Simulation summary

* Tl2Pb2Zr2TaNbO12 (001) [Pm]: DFT-r2SCAN γ_surf 0.94 J/m2
* LuHf3NiIr3Bi4 [R3m], (01-12) surface, no spin: r²SCAN+rVV10 γ_surf 1.67 J/m2
* Zn7Ga24O4N26 (010) [Imm2]: DFT-r2SCAN (remark: may be polar) γ_surf 0.63 J/m2
* SnMoO2S2 (01-13) [P3m1]: r²SCAN+rVV10 (remark: may be polar) γ_surf 1.24 J/m2
* CaWO4 (001) [Cmcm]: DFT-r2SCAN γ_surf 0.47 J/m2
* Cs4GaAlBi4 [Pnma], (110) surface: DFT-r2SCAN γ_surf 0.23 J/m2
* FeCoSi2 (001) [P21]: DFT-r2SCAN γ_surf 2.18 J/m2
* Mg5In2Ga [I4/mcm], (110) surface: DFT (LDA) γ_surf 0.69 J/m2
* Ga2S3 (01-18) [R-3m]: r²SCAN+rVV10 (remark: perhaps lowered by a distortion) γ_surf 0.32 J/m2
* TaW2B (001) [I41/amd]: DFT-r2SCAN γ_surf 3.45 J/m2
* chalcopyrite CdSnAs2 (001) [I-42d]: r²SCAN+rVV10 γ_surf 0.75 J/m2
* Tl2TiTa2WO11 (100) [C2/c]: DFT-r2SCAN (remark: perhaps lowered by a distortion) γ_surf 0.74 J/m2
* epsilon-Cu3Sn (100) [Pmmn]: DFT-r2SCAN γ_surf 1.00 J/m2
* Li2MgGe3 (110) [Cmcm]: r²SCAN+rVV10 γ_surf 0.71 J/m2
* KV4O10F (310) [Cmc21]: DFT-r2SCAN γ_surf 0.29 J/m2
* Mo4N3H [P63/mmc], (20-21) surface: DFT-PBEsol γ_surf 2.48 J/m2
* Ca2YC6 (112) [C2/m]: DFT-r2SCAN γ_surf 0.58 J/m2
* NaFeS2 (130) [C2/c]: DFT-r2SCAN γ_surf 0.22 J/m2
* Mg6MnO8 [Fm-3m], (311) surface: DFT-r2SCAN (remark: may be polar) γ_surf 2.06 J/m2
* GeSi [R-3m], (02-21) surface: DFT-r2SCAN γ_surf 1.35 J/m2
* GaSeCl [P3m1], (11-21) surface: r²SCAN+rVV10 γ_surf 0.44 J/m2
* CdZnS2 (11-20) [R3m]: r²SCAN+rVV10 γ_surf 0.55 J/m2
* Zr2GeN4 (311) [Fd-3m]: DFT-r2SCAN γ_surf 1.40 J/m2
* Sc2SiBSe (10-11) [P-6m2]: DFT-r2SCAN γ_surf 1.41 J/m2
* Cs2AlTi2BO8 [I-42d], (102) surface: DFT-r2SCAN γ_surf 0.78 J/m2
* In2BiTe [P4/mmm], (111) surface: r²SCAN+rVV10 γ_surf 0.51 J/m2
* NiGe4As2 [Pnma], (001) surface, no spin: DFT-r2SCAN γ_surf 0.55 J/m2
* Th2P3S (001) [Pmma]: r²SCAN+rVV10 γ_surf 0.81 J/m2
* SrAuIn4 (112) [Cmcm]: DFT-r2SCAN γ_surf 0.57 J/m2
* Na3Ca4(N3)3F8 (100) [C2/m]: DFT-r2SCAN γ_surf 0.14 J/m2
* CaRhIr (010) [Cmcm]: DFT-r2SCAN γ_surf 1.55 J/m2
* Cu6Sn4Si6P12S (321) [I-43m]: DFT-r2SCAN (remark: may be polar) γ_surf 0.89 J/m2